LaAlP2O6 (space group R-3m) / LC-ωPBE / calculated band gap 9.6 eV